Relaxed structures from a DFT study of these cases:
- C on O's site with added H near the interface of amorphous HfO2 on amorphous In3GaZn2O8
- C on O's site near the interface of amorphous HfO2 on amorphous In3GaZn2O8

They can include metastable forms and reference structures, such as a clean host or a free molecule. Learned potentials proposed many of the starting structures, and made any amorphous part.

A periodic cell (CGa10HHf40In30O159Zn20, charge -1), relaxed in r2SCAN:
261
Lattice="11 0 0 0 11 0 0 0 26.6804" pbc="T T T"
O 7.908 0.965 0.033
O 4.333 5.732 0.307
In 1.706 9.313 0.295
O 4.943 0.027 0.541
O 3.457 8.287 0.72
Ga 0.876 4.07 0.756
O 10.56 5.415 0.915
In 9.65 1.834 0.959
Zn 4.96 1.9 1.012
O 0.371 7.854 1.153
O 6.964 5.326 1.426
O 7.517 9.617 1.429
Zn 6.913 7.486 1.466
O 8.865 7.325 1.598
In 9.67 9.388 1.825
O 0.538 2.672 1.994
O 1.951 5.046 2.016
In 4.732 9.558 2.018
O 0.772 10.257 1.993
Zn 7.255 0.414 2.138
In 3.665 6.514 2.076
In 8.852 5.273 2.3
O 3.493 2.237 2.365
Zn 5.913 4.122 2.444
Ga 0.724 6.465 2.376
O 9.283 0.416 2.513
In 1.79 1.022 2.452
O 6.257 2.239 2.579
O 9.046 3.203 2.727
O 5.354 7.651 2.752
O 3.142 10.48 3.173
Zn 3.03 3.851 3.346
O 2.12 7.325 3.273
O 5.878 10.69 3.434
O 4.589 5.051 3.461
O 10.526 5.859 3.649
Zn 4.596 1.122 3.7
In 1.575 9.204 3.832
O 10.294 9.079 3.912
Zn 7.707 2.376 3.952
In 10.897 3.52 3.973
O 7.876 5.632 4.212
O 0.728 1.411 4.387
In 9.99 0.156 4.582
In 5.757 6.601 4.647
In 9.229 7.358 4.656
O 7.274 8.092 4.829
O 8.004 0.671 4.939
O 1.848 3.921 4.912
O 3.916 1.776 5.317
In 6.647 9.946 5.28
O 9.742 3.752 5.639
O 7.039 3.048 5.653
O 3.88 6.957 5.74
Ga 7.994 4.638 5.829
O 1.761 8.992 5.877
O 4.684 9.772 6.127
In 1.929 2.066 6.155
In 2.608 5.406 6.282
O 6.215 5.436 6.307
O 9.817 7.921 6.537
Ga 3.398 8.511 6.613
O 10.409 10.957 6.576
Ga 4.24 0.502 6.725
Zn 5.39 3.462 6.746
In 7.658 1.369 6.983
Zn 0.185 9.196 7.008
O 7.356 10.306 7.208
H 1.879 10.868 7.151
O 5.6 1.528 7.42
O 3.695 4.095 7.435
O 8.672 5.375 7.434
O 0.941 5.692 7.409
C 2.584 0.519 7.681
In 10.449 4.141 7.684
O 0.77 2.556 7.89
Ga 9.026 7.122 7.937
O 9.034 2.375 8.093
Zn 6.411 5.971 8.126
O 3.023 8.131 8.43
In 10.486 0.739 8.479
O 7.432 7.575 8.744
O 6.298 4.022 8.75
O 0.505 9.75 8.894
Zn 1.301 6.713 9.01
In 7.016 9.7 9.139
Zn 2.15 1.953 9.279
O 10.289 7.04 9.27
Zn 5.396 1.274 9.389
In 2.667 10.062 9.371
In 4.305 4.408 9.509
O 4.912 10.366 9.649
O 7.263 1.149 9.717
O 5.284 6.349 9.738
In 7.963 3.332 9.767
O 9.975 4.292 9.803
O 9.038 9.999 9.764
O 3.997 2.42 9.897
O 2.644 5.621 10.12
Ga 10.484 8.803 10.261
O 10.463 1.214 10.473
In 3.685 7.398 10.512
O 1.232 7.829 10.722
O 2.33 0.485 10.833
Ga 9.731 5.926 10.81
In 6.93 7.049 11.031
O 1.65 3.014 11.116
In 8.574 0.546 11.222
O 7.933 5.245 11.175
O 6.56 9.072 11.177
O 9.095 7.65 11.36
In 10.62 3.052 11.566
O 3.444 9.091 11.618
Ga 5.062 10.102 11.609
Zn 0.747 0.369 11.847
O 8.509 2.678 11.761
In 3.543 1.948 11.947
In 2.032 4.856 12.032
O 4.026 4.082 12.079
O 10.828 9.665 12.059
O 10.85 5.245 12.164
O 5.401 0.877 12.252
O 5.273 6.795 12.479
In 1.4 8.331 12.758
Zn 8.089 4.211 12.912
O 8.075 10.697 13.026
O 10.809 1.502 13.135
In 9.131 8.792 13.113
Ga 4.98 5.134 13.204
O 2.247 6.464 13.43
O 2.621 1.018 13.608
O 5.17 9.841 13.671
O 6.401 4.126 13.754
O 1.22 3.898 13.913
O 10.699 7.557 13.908
Zn 5.808 8.008 13.942
O 7.679 7.725 14.073
Hf 6.355 0.403 14.188
O 9.25 4.65 14.395
Hf 0.082 5.644 14.363
Zn 3.363 10.374 14.356
Zn 9.768 0.72 14.658
Hf 1.175 2.05 14.674
O 2.248 8.769 14.702
O 4.336 5.305 14.969
O 5.229 1.939 15.072
O 8.073 0.431 15.389
Hf 3.115 6.952 15.363
O 0.463 10.937 15.374
Zn 8.326 6.716 15.521
O 10.412 2.421 15.666
Hf 5.838 3.909 15.725
O 4.882 7.963 15.668
O 1.53 5.826 15.942
O 2.46 2.402 16.218
O 5.836 10.756 16.157
O 10.042 5.981 16.255
O 3.101 10.747 16.308
O 7.512 2.819 16.356
Hf 9.275 3.903 16.394
O 6.986 5.45 16.354
Hf 1.355 9.745 16.646
Hf 4.35 1.23 16.82
O 7.654 7.938 17.038
Hf 5.82 8.928 17.169
Hf 7.804 0.934 17.305
O 4.692 3.413 17.318
O 2.511 7.825 17.316
O 10.809 8.302 17.38
O 0.123 4.098 17.608
Hf 0.643 6.43 17.686
O 9.497 10.687 17.653
Hf 2.007 3.322 17.904
O 8.634 4.645 18.209
O 5.954 1.281 18.294
O 9.228 2.059 18.292
Hf 7.093 6.021 18.321
Hf 9.043 8.815 18.323
O 5.313 7.382 18.407
O 4.507 9.89 18.517
O 7.237 10.033 18.504
O 1.292 10.667 18.473
O 3.369 1.898 18.662
O 2.191 5.168 18.745
O 0.895 2.129 19.128
Hf 10.486 0.554 19.238
O 5.99 4.825 19.335
Hf 3.592 8.139 19.311
Hf 5.252 3.005 19.413
Hf 10.047 3.662 19.432
O 10.68 5.858 19.517
O 8.358 7.184 19.481
O 1.468 7.705 19.734
O 10.011 9.483 20.002
Hf 5.923 10.697 20.02
Hf 2.515 0.661 20.062
O 6.826 2.432 20.507
Hf 1.532 5.768 20.646
O 3.628 6.599 20.642
O 4.531 1.031 20.703
O 9.836 1.931 20.736
O 8.721 4.492 20.739
O 2.739 9.687 20.704
O 5.131 9.045 20.908
O 0.661 0.171 21.007
O 0.495 3.985 21.048
O 4.289 3.683 21.11
Hf 9.306 6.338 21.131
Hf 0.719 9.067 21.179
O 7.362 10.667 21.376
O 2.321 1.911 21.704
O 0.106 6.973 21.894
Hf 7.512 3.454 21.997
Hf 0.345 2.135 22.085
O 8.05 7.611 22.085
Hf 4.421 5.489 22.17
O 6.434 5.176 22.372
O 2.284 5.635 22.53
Hf 4.171 2.144 22.624
Hf 3.938 9.109 22.558
Hf 8.227 9.529 22.655
O 1.983 8.555 22.804
O 10.238 9.404 22.798
O 4.21 0.02 23.085
O 8.875 5.353 23.098
O 4.849 7.334 23.241
O 6.209 2.341 23.273
O 8.903 2.595 23.308
O 4.063 4.058 23.59
O 0.613 0.671 23.731
O 0.46 3.234 23.822
Hf 7.272 6.574 23.783
Hf 1.367 6.867 23.818
O 7.286 8.637 24.246
O 8.62 10.91 24.281
O 3.263 1.859 24.544
Hf 9.764 4.178 24.54
Hf 7.526 1.706 24.717
Hf 10.535 10.235 24.691
O 3.814 9.158 24.793
O 10.947 5.898 24.9
O 6.153 0.18 24.974
O 5.779 5.781 24.993
O 2.826 6.289 25.032
Hf 4.124 0.089 25.216
O 0.609 8.482 25.241
Hf 1.216 1.847 25.299
O 8.095 3.499 25.54
O 8.41 6.287 25.5
Hf 3.878 4.3 25.558
Hf 4.51 7.37 25.573
Hf 7.327 9.842 26.047
O 10.815 0.555 26.219
O 10.651 3.116 26.221
O 9.324 9.125 26.19
O 2.333 0.214 26.283
O 5.338 3.158 26.321
O 2.206 3.49 26.295
Zn 6.796 4.708 26.299
Hf 10.047 7.112 26.335
O 6.053 8.29 26.54

A periodic cell (CGa10HHf40In30O159Zn20, charge +3), relaxed in r2SCAN:
261
Lattice="11 0 0 0 11 0 0 0 26.6804" pbc="T T T"
O 5.202 3.314 0.012
In 1.723 9.258 0.18
O 4.309 5.825 0.352
O 5.021 10.993 0.495
Ga 0.832 4.074 0.733
O 3.435 8.28 0.767
In 9.614 1.84 0.926
O 10.514 5.395 0.928
O 0.459 7.756 1.116
Zn 4.924 1.781 1.154
O 7.006 5.413 1.39
Zn 6.928 7.471 1.465
O 7.412 9.642 1.462
O 8.901 7.363 1.715
In 9.582 9.423 1.766
O 0.646 10.216 1.806
In 1.836 0.945 1.946
O 0.562 2.618 1.909
In 4.801 9.498 1.93
Zn 5.72 4.11 1.957
O 1.942 4.996 2.043
Zn 7.188 0.483 2.1
In 3.632 6.537 2.155
In 8.838 5.22 2.309
O 9.216 0.412 2.448
O 6.403 2.303 2.389
Ga 0.712 6.402 2.376
O 3.507 2.068 2.577
O 9.093 3.176 2.748
O 5.367 7.628 2.799
O 3.037 10.391 2.975
Zn 3.048 3.8 3.289
O 4.628 4.969 3.347
O 2.047 7.29 3.376
O 5.723 10.74 3.396
In 1.435 9.208 3.536
O 10.549 5.779 3.667
Zn 7.562 2.465 3.891
In 10.922 3.428 3.919
O 10.298 9.12 3.938
Zn 4.165 0.744 3.955
O 0.58 1.32 4.249
O 7.949 5.558 4.261
In 9.864 0.188 4.492
In 5.841 6.433 4.573
In 9.279 7.319 4.558
O 7.873 0.649 4.83
O 7.342 8.006 4.802
O 1.926 3.651 4.928
In 6.639 9.847 5.027
O 3.825 6.711 5.6
O 7.143 3.076 5.67
O 9.885 3.643 5.702
O 1.951 9.386 5.744
O 3.689 0.978 5.788
Ga 8.149 4.606 5.876
In 1.726 1.709 5.975
O 4.72 9.463 6.016
In 2.619 5.156 6.269
O 6.333 5.481 6.369
C 1.971 10.5 6.393
O 9.909 7.75 6.507
O 9.924 0.022 6.628
Ga 3.557 8.202 6.576
In 7.763 1.353 6.867
Zn 5.563 3.578 6.909
Ga 4.852 0.068 7.041
Zn 10.744 9.313 7.057
O 6.896 10.388 7.076
H 2.572 10.405 7.309
O 5.718 1.686 7.427
O 3.83 4.149 7.549
O 1.015 5.467 7.481
O 8.787 5.204 7.554
In 10.591 3.947 7.716
O 0.967 2.194 7.91
Ga 9.17 6.943 7.956
O 9.037 2.336 8.19
Zn 6.334 6.088 8.159
O 2.845 8.019 8.227
In 10.421 0.684 8.591
O 7.58 7.551 8.713
O 0.602 9.85 8.715
O 4.419 10.594 8.778
O 6.318 4.11 8.86
Zn 1.483 6.691 8.949
In 7.182 9.688 8.996
O 10.461 7.05 9.29
Zn 5.395 1.35 9.38
Zn 2.061 2.11 9.506
In 4.318 4.479 9.601
In 2.622 9.716 9.593
O 9.183 10.006 9.634
O 7.146 0.752 9.694
In 8.07 3.545 9.716
O 10.13 4.279 9.837
O 5.28 6.45 9.816
O 3.972 2.45 9.915
O 2.642 5.689 10.25
Ga 10.547 8.832 10.259
O 2.253 0.482 10.647
O 10.431 1.229 10.561
O 1.363 8.141 10.69
Ga 9.843 5.964 10.817
O 6.445 9.109 10.882
In 7.023 7.101 10.977
In 8.52 0.576 11.23
O 1.633 2.986 11.246
O 8.053 5.308 11.166
In 3.804 7.201 11.156
O 9.156 7.723 11.322
O 3.656 9.222 11.478
O 8.416 2.703 11.661
In 10.569 3.059 11.667
Ga 5.245 10.096 11.834
Zn 0.789 0.421 11.902
In 3.581 1.932 11.952
O 4.071 4.109 12.066
In 2.041 4.824 12.135
O 10.813 9.724 12.093
O 5.428 0.895 12.236
O 10.887 5.278 12.202
O 5.457 6.794 12.542
In 1.327 8.361 12.817
Zn 8.046 4.211 12.895
O 7.949 10.62 12.951
O 2.649 6.656 13.12
In 9.153 8.821 13.14
O 10.781 1.537 13.184
Ga 5.009 5.122 13.255
O 2.57 0.964 13.514
O 5.235 9.831 13.732
O 6.398 4.083 13.78
O 10.714 7.509 13.879
O 1.24 3.946 13.961
O 7.755 7.671 14.056
Zn 5.909 7.99 14.083
Hf 6.392 0.452 14.285
O 9.223 4.532 14.392
Hf 10.964 5.588 14.406
Zn 3.365 10.398 14.383
Hf 1.203 2.052 14.712
O 2.269 8.775 14.664
Zn 9.842 0.723 14.776
O 4.327 5.325 14.979
O 5.181 1.932 15.083
O 8.118 0.42 15.373
Hf 3.149 7.015 15.375
O 0.539 10.946 15.376
Zn 8.294 6.73 15.598
O 10.481 2.428 15.707
O 4.905 7.992 15.712
Hf 5.821 3.908 15.77
O 1.489 5.937 15.824
O 2.487 2.395 16.227
O 5.893 10.791 16.198
O 7.483 2.784 16.34
O 9.988 5.945 16.252
O 3.138 10.727 16.309
Hf 9.25 3.854 16.446
O 6.952 5.454 16.38
Hf 1.378 9.737 16.709
Hf 4.351 1.225 16.876
O 7.646 7.962 17.048
Hf 5.823 8.957 17.246
Hf 7.798 0.917 17.331
O 4.684 3.416 17.347
O 2.517 7.848 17.281
O 10.812 8.294 17.372
O 0.144 4.135 17.598
O 9.497 10.695 17.648
Hf 0.656 6.424 17.673
Hf 2.018 3.329 17.921
O 9.236 2.095 18.235
O 8.619 4.651 18.216
O 5.96 1.293 18.33
Hf 9.055 8.817 18.337
Hf 7.075 6.03 18.359
O 5.317 7.404 18.448
O 4.502 9.929 18.542
O 7.242 10.046 18.534
O 1.303 10.677 18.484
O 3.369 1.9 18.685
O 2.2 5.195 18.718
O 0.895 2.144 19.119
Hf 10.49 0.575 19.233
Hf 10.052 3.689 19.438
O 5.982 4.834 19.369
Hf 3.614 8.162 19.393
Hf 5.243 3.018 19.458
O 10.683 5.883 19.505
O 8.354 7.197 19.486
O 1.494 7.724 19.731
O 10.017 9.497 19.996
Hf 2.513 0.683 20.102
Hf 5.915 10.731 20.058
O 6.828 2.447 20.518
Hf 1.534 5.784 20.646
O 4.524 1.057 20.741
O 9.826 1.949 20.695
O 8.723 4.512 20.745
O 3.625 6.602 20.685
O 2.726 9.713 20.742
O 5.098 9.058 20.923
O 0.644 0.194 21.004
O 0.494 3.996 21.031
Hf 9.299 6.359 21.139
O 4.288 3.704 21.159
Hf 0.71 9.08 21.189
O 7.353 10.695 21.394
O 2.306 1.934 21.726
O 0.109 6.978 21.885
Hf 7.488 3.495 21.999
Hf 0.318 2.148 22.072
O 8.02 7.618 22.082
Hf 4.396 5.496 22.236
O 6.41 5.215 22.391
O 2.259 5.615 22.545
Hf 3.905 9.135 22.588
Hf 8.215 9.53 22.646
Hf 4.154 2.164 22.663
O 1.962 8.553 22.82
O 10.228 9.406 22.783
O 4.194 0.029 23.119
O 8.851 5.386 23.103
O 6.2 2.365 23.274
O 8.916 2.611 23.263
O 4.809 7.386 23.298
O 0.623 0.673 23.717
O 4.064 4.057 23.663
O 0.446 3.257 23.807
Hf 7.246 6.606 23.786
Hf 1.349 6.856 23.813
O 8.621 10.908 24.248
O 7.274 8.657 24.257
Hf 9.737 4.194 24.521
O 3.236 1.849 24.58
Hf 7.55 1.687 24.656
Hf 10.514 10.257 24.668
O 6.131 0.197 24.926
O 10.924 5.91 24.911
O 3.674 9.201 24.89
O 5.743 5.804 25.008
O 2.8 6.295 25.058
Hf 4.12 0.118 25.246
O 0.565 8.492 25.224
Hf 1.181 1.906 25.255
O 8.041 3.495 25.485
O 8.389 6.294 25.525
Hf 3.857 4.369 25.63
Hf 4.476 7.401 25.602
Hf 7.284 9.874 26.047
O 10.833 0.587 26.175
O 10.598 3.138 26.192
Zn 6.913 4.84 26.241
O 9.293 9.134 26.221
O 2.169 3.526 26.283
Hf 10.054 7.118 26.352
O 2.375 0.338 26.515
O 7.923 0.941 26.638
O 6.022 8.31 26.564

A periodic cell (CGa10HHf40In30O159Zn20, charge +3), relaxed in r2SCAN:
261
Lattice="11 0 0 0 11 0 0 0 26.6804" pbc="T T T"
O 5.156 3.285 0.034
In 1.716 9.267 0.182
O 4.299 5.814 0.337
O 5.038 10.982 0.486
Ga 0.805 4.078 0.705
O 3.437 8.283 0.735
In 9.584 1.851 0.891
O 10.488 5.401 0.899
O 0.43 7.761 1.107
Zn 4.89 1.756 1.202
O 6.975 5.391 1.375
Zn 6.885 7.446 1.443
O 7.34 9.663 1.478
O 8.854 7.359 1.681
In 9.53 9.423 1.74
O 0.606 10.226 1.779
O 0.52 2.617 1.853
In 1.804 0.956 1.966
Zn 5.687 4.093 1.951
O 1.905 4.954 2.038
In 4.816 9.507 1.95
In 3.611 6.515 2.126
Zn 7.147 0.474 2.173
In 8.812 5.221 2.28
Ga 0.69 6.386 2.349
O 9.178 0.423 2.394
O 6.403 2.295 2.392
O 3.492 2.044 2.629
O 9.09 3.187 2.734
O 5.332 7.613 2.77
O 3.042 10.368 2.887
Zn 3.024 3.781 3.319
O 4.603 4.955 3.348
O 2.046 7.254 3.308
In 1.407 9.18 3.456
O 5.675 10.755 3.517
O 10.509 5.784 3.638
Zn 7.58 2.499 3.877
In 10.934 3.477 3.876
O 10.185 9.118 3.866
Zn 4.029 0.668 4.042
O 0.651 1.304 4.091
O 7.907 5.559 4.236
In 9.899 0.208 4.383
In 9.179 7.335 4.504
In 5.786 6.447 4.573
O 7.955 0.698 4.828
O 7.243 8.026 4.769
O 1.871 3.636 4.939
In 6.638 9.887 5.145
O 1.729 9.256 5.47
O 3.796 6.741 5.583
O 7.1 3.118 5.657
O 9.864 3.594 5.666
O 3.389 0.924 5.868
Ga 8.141 4.638 5.862
In 1.462 1.568 5.983
Ga 3.218 8.378 6.103
In 2.608 5.149 6.235
O 4.709 9.497 6.165
O 10.657 0.165 6.415
O 6.328 5.501 6.37
O 9.822 7.779 6.435
Zn 0.066 9.193 6.477
In 7.707 1.419 6.824
Zn 5.543 3.597 6.88
O 7.419 10.337 7.046
Ga 4.552 0.117 7.081
O 5.647 1.601 7.3
H 2.164 10.133 7.432
O 3.851 4.207 7.547
O 8.813 5.228 7.519
O 1.021 5.387 7.492
In 10.572 3.904 7.686
O 2.312 8.119 7.803
Ga 9.179 6.991 7.922
O 0.978 2.119 7.96
O 9.081 2.266 8.123
Zn 6.332 6.122 8.139
C 1.928 9.424 8.242
In 10.393 0.543 8.504
O 0.542 9.513 8.469
O 7.589 7.557 8.731
O 6.328 4.039 8.847
Zn 1.42 6.634 8.943
O 4.803 10.575 8.863
In 7.148 9.749 8.97
Zn 5.529 1.469 9.341
O 10.449 6.994 9.306
Zn 2.075 2.159 9.528
In 4.324 4.501 9.595
O 9.262 9.977 9.618
O 7.279 0.869 9.684
In 8.076 3.441 9.717
O 10.108 4.225 9.816
O 5.262 6.48 9.802
O 4.02 2.449 9.901
In 3.032 9.944 9.933
O 2.649 5.753 10.228
Ga 10.552 8.738 10.3
O 10.533 1.182 10.483
O 2.337 0.616 10.83
Ga 9.815 5.905 10.805
O 1.369 8.173 10.784
In 7.044 7.091 10.934
O 6.547 9.127 10.883
In 8.638 0.536 11.233
O 1.666 3.065 11.219
O 8.029 5.266 11.153
In 3.81 7.204 11.235
O 9.17 7.687 11.344
In 10.617 3.034 11.626
O 8.49 2.664 11.677
O 3.848 9.23 11.681
Zn 0.793 0.397 11.94
In 3.657 1.989 11.994
O 4.091 4.165 12.035
Ga 5.487 10.124 11.959
In 2.039 4.87 12.134
O 10.764 9.742 12.135
O 10.877 5.262 12.197
O 5.5 0.943 12.285
O 5.499 6.803 12.546
Zn 8.067 4.177 12.894
In 1.286 8.368 12.879
O 7.908 10.605 12.915
O 2.666 6.674 13.127
O 10.818 1.546 13.178
In 9.122 8.809 13.157
Ga 5.053 5.129 13.254
O 2.652 1.023 13.572
O 6.407 4.045 13.77
O 5.333 9.873 13.83
O 10.692 7.497 13.91
O 1.272 3.965 13.957
O 7.758 7.639 14.072
Zn 5.923 7.981 14.12
Hf 6.438 0.529 14.338
O 9.221 4.518 14.402
Hf 10.957 5.57 14.414
Zn 3.412 10.415 14.392
Hf 1.251 2.076 14.716
O 2.296 8.79 14.671
Zn 9.899 0.736 14.809
O 4.349 5.338 14.968
O 5.159 1.954 15.107
O 8.173 0.407 15.37
Hf 3.157 7.021 15.389
O 0.59 10.959 15.372
Zn 8.308 6.727 15.624
O 10.517 2.445 15.707
O 4.907 8.007 15.729
Hf 5.822 3.917 15.779
O 1.492 5.946 15.821
O 5.949 10.85 16.247
O 2.501 2.416 16.251
O 7.486 2.766 16.31
O 9.993 5.934 16.261
O 3.175 10.728 16.322
O 6.946 5.463 16.385
Hf 9.253 3.84 16.457
Hf 1.407 9.745 16.722
Hf 4.362 1.241 16.909
O 7.649 7.98 17.045
Hf 7.802 0.909 17.339
O 2.525 7.859 17.28
Hf 5.829 8.98 17.26
O 4.708 3.433 17.364
O 10.822 8.304 17.365
O 0.145 4.141 17.609
O 9.505 10.703 17.648
Hf 0.658 6.431 17.678
Hf 2.015 3.342 17.942
O 9.242 2.109 18.219
O 8.609 4.652 18.212
Hf 9.065 8.824 18.337
O 5.974 1.313 18.359
Hf 7.073 6.044 18.366
O 5.327 7.43 18.458
O 4.508 9.953 18.549
O 7.253 10.055 18.547
O 1.315 10.687 18.486
O 3.377 1.92 18.7
O 2.202 5.214 18.716
O 0.9 2.146 19.126
Hf 10.495 0.584 19.236
Hf 10.044 3.702 19.443
O 5.979 4.864 19.385
Hf 3.621 8.182 19.413
Hf 5.25 3.042 19.476
O 10.68 5.9 19.499
O 8.355 7.21 19.481
O 1.498 7.741 19.73
O 10.02 9.509 19.993
Hf 2.516 0.699 20.113
Hf 5.917 10.752 20.069
O 6.834 2.479 20.527
Hf 1.529 5.8 20.648
O 9.824 1.958 20.685
O 8.718 4.53 20.738
O 3.623 6.617 20.686
O 2.727 9.727 20.748
O 4.526 1.075 20.752
O 5.098 9.077 20.93
O 0.643 0.203 21.004
O 0.49 4.01 21.022
Hf 9.292 6.375 21.145
O 4.274 3.723 21.158
Hf 0.709 9.092 21.194
O 7.36 10.724 21.393
O 2.299 1.95 21.726
O 0.104 6.991 21.878
Hf 7.483 3.53 22.011
Hf 0.31 2.159 22.072
O 8.008 7.633 22.074
Hf 4.385 5.511 22.244
O 6.395 5.24 22.384
O 2.248 5.63 22.542
Hf 3.9 9.151 22.6
Hf 8.213 9.544 22.639
Hf 4.148 2.18 22.667
O 1.959 8.564 22.821
O 10.226 9.411 22.777
O 4.171 0.049 23.12
O 8.828 5.398 23.091
O 8.916 2.626 23.249
O 6.19 2.387 23.266
O 4.812 7.399 23.297
O 0.614 0.684 23.707
O 4.051 4.067 23.656
O 0.442 3.273 23.793
Hf 7.22 6.632 23.783
Hf 1.337 6.869 23.816
O 7.263 8.684 24.242
O 8.618 10.925 24.224
Hf 9.726 4.204 24.507
Hf 7.542 1.692 24.64
O 3.231 1.869 24.582
Hf 10.501 10.271 24.665
O 6.115 0.209 24.901
O 10.901 5.926 24.896
O 3.677 9.214 24.875
O 5.722 5.799 24.997
O 2.785 6.304 25.05
Hf 1.171 1.914 25.249
O 0.546 8.506 25.223
Hf 4.107 0.133 25.25
O 8.022 3.506 25.464
O 8.366 6.308 25.511
Hf 3.85 4.359 25.626
Hf 4.457 7.408 25.601
Hf 7.245 9.897 26.049
O 10.822 0.597 26.161
O 10.571 3.145 26.159
Zn 6.899 4.846 26.224
O 9.258 9.152 26.217
O 2.14 3.547 26.252
Hf 10.03 7.132 26.339
O 2.366 0.352 26.509
O 6.031 8.29 26.533
O 7.908 0.948 26.602
